formula  case  theory  remark  result
F-covered Si(001)-2×1  reaction H2(g) + F* → H* + HF(g) (exchange with a surface group; the two bonds swap partners) at a surface Si atom, 2.36 nm² cell  rev-vdW-DF2//r²SCAN+rVV10  not checked against measurements  E_ads before reaction (negative = bound) -0.06 eV; ΔE_rxn from the separated reactants to the separated products 0.89 eV; ΔE_rxn from the separated reactants to the adsorbed products, prior to desorption 0.57 eV; desorption energy of the volatile product 0.32 eV
otherwise H-covered Ge(001)-2×1  reaction Ge2H6(g) → GeH3* + GeH3* (dissociative adsorption; GeH3 goes to the Ge atom and GeH3 to the Si atom) at the two atoms of one dimer (bare Ge and bare Si), 2.56 nm² cell  RPBE//r²SCAN+rVV10  not checked against measurements  E_ads before reaction (negative = bound) 0.19 eV; reaction energy at the most stable site found, from separated reactants to product -1.45 eV
α-cristobalite SiO2(101) with 4.9 single silanols per nm²  etch step (*O)3SiBr + HF(g) → (*O)2SiBrF + *OH (HF breaking the Si-O back bond), 1.63 nm² cell  rev-vdW-DF2//r²SCAN+rVV10  not checked against measurements  adsorption energy E_ads before reaction (negative = exothermic) -0.57 eV; energy of reaction (infinitely separated reactants to product) 0.74 eV; reaction energy from separated reactants to product at the most favorable site found -0.34 eV
bare rutile TiO2(110)  reaction Hf(NMe2)4 → Hf(NMe2)3* + NMe2* (dissociative adsorption), 1.15 nm² cell  rev-vdW-DF2//r²SCAN+rVV10  not checked against measurements; charge probably enters the slab's conduction band, so it's sensitive to the k-mesh and method; sensitive to the slab's thickness  E_ads before reaction (negative = bound) -2.09 eV